Calculated properties

formula, theory, remark, "log10 of the reaction probability per collision (100 °C, high-pressure limit)", "log10 of the reaction probability per collision (200 °C, high-pressure limit)", "log10 of the reaction probability per collision (300 °C, high-pressure limit)", "log10 of the reaction probability per collision (400 °C, high-pressure limit)"
gas-phase protolysis Ru(C2H5)Cp(CO)2 + CH3SH → Ru(CH3S)Cp(CO)2 + C2H6, transition-state theory with Eckart tunneling on ωB97M-V//ωB97X-D3(BJ), this method missed its lab check on rates, -31.2, -25.8, -22.2, -19.7
gas-phase formation of CuCl and SiCl3I from CuI and SiCl4 via ligand exchange, transition-state theory with Eckart tunneling on ωB97M-V//ωB97X-D3(BJ), not checked against measurements, -12.6, -10.8, -9.6, -8.8